formula	space group	case	theory	remark	result
BaRhPdSb$_{2}$(100) surface	#129	7.0 Å thick film	r2SCAN+D3(BJ)+SOC	-	density of states within about 0.2 eV of the Fermi energy 0.779 states/eV per atom
CeAu4Zn2	I4/mmm	-	r2SCAN+SOC	-	density of states within about 0.2 eV of the Fermi energy 0.564 states/eV per atom; largest atomic spin magnetic moment 0.866 μB; largest single-atom μ$_{orb}$ (magnitude) 0.200 μB
Ni$_{2}$ZrGe$_{2}$(100) surface	#129	7.6 Å thick film	r²SCAN	-	density of states within about 0.2 eV of the Fermi energy 0.656 states/eV per atom
CaSc$_{2}$Pt$_{3}$(110) surface	#123	9.2 Å thick film	PBEsol	doubtful	density of states within about 0.2 eV of the Fermi energy 0.514 states/eV per atom